r2SCAN gives TaVO$_{5}$ [P4/n, no. 85] (at a temperature of 600 K) a frequency below which heat is carried (50%) of 68 cm-1 and a frequency below which heat is carried (90%) of 324 cm-1.
r2SCAN+SOC predicts that electrons in Ba2BiSbS5 [Cmc21] (remark: The undoped crystal's own electrons and holes change the coefficient by 10 μV/K or more up to 10¹⁹ per cm³ at 300 K, up to 10²⁰ at 600 K and up to 10²⁰ at 900 K, and the second set's often at heavier doping and lower temperature too. Those values, of which some even have their sign reversed, hang on the gap, and on giving electrons and holes the same relaxation time. r2SCAN can close a real gap. HSE06 gives these bands a gap of 0.22 eV) has a Seebeck coefficient at 300 K (doping 1e+18 per cm³) of 21 μV/K, a Seebeck coefficient at 300 K (doping 1e+19 per cm³) of -15 μV/K, a Seebeck coefficient at 300 K (doping 1e+20 per cm³) of -77 μV/K and a Seebeck coefficient at 300 K (doping 1e+21 per cm³) of -37 μV/K.
r2SCAN+U gives BaMo$_{2}$O$_{3}$(PO$_{4}$)(P$_{2}$O$_{7}$) [Cc, no. 9] (remark: without LO-TO splitting) a highest zone-center phonon frequency of 1204 cm-1.
r2SCAN+rVV10 and PBEsol+U gives ZnMnTe$_{2}$ [P$\bar{4}$m2, no. 115] a static dielectric constant of 10.2.
r2SCAN predicts that NaNbS$_{2}$ [P6$_{3}$/mmc, no. 194] has a rms displacement along one axis at 0 K (Na) of 0.064 Å, a rms displacement along one axis at 0 K (Nb) of 0.033 Å and a rms displacement along one axis at 0 K (S) of 0.046 Å.
r2SCAN predicts that ZrTa(PO4)3 [R3c] has a largest longitudinal e of 0.06 C/m², a largest longitudinal d of 1.4 pC/N, a largest shear d of 1.9 pC/N, a size of hydrostatic d of 0.0 pC/N, a largest longitudinal g of 17.7 mV m/N and a largest thickness coupling k2 of 0.0 %.
r2SCAN predicts that Cs2Cd(SeO3)2 [R-3m] has an isochoric specific heat at 298 K of 0.356 J/(g K).
HSE06+SOC predicts that electron carriers in Al(SO$_{4}$)F [C2/c, no. 15] has a highest power factor over relaxation time (300 K) of 3.0 ×10¹⁰ W/(m K² s), a highest power factor over relaxation time (600 K) of 8.3 ×10¹⁰ W/(m K² s) and a highest power factor over relaxation time (900 K) of 15 ×10¹⁰ W/(m K² s).